Task: estimate the HSE12 result for a (100) film of Pd4AgSn (about 8 Å thick (on the ordered crystal's own axes), with Au for the outermost Pd).
Answer: E_vac − EF 4.95 eV

Q: What does r2SCAN give for the (100) surface of MgTi2Pt2 in P4/mbm (7.5 Å film)?
A: The E_vac − EF is 4.22 eV.

Task: estimate the HSE06 result for the (100) surface of CeRuSi3 in I4mm (4.1 Å film).
Answer: E_vac − EF 4.18 eV

Q: What does r2SCAN+D3(BJ)+SOC give for a (11-20)-oriented La2PdAgGe2 surface in #187 (t_film = 4.4 Å)?
A: The E_vac − EF is 3.81 eV.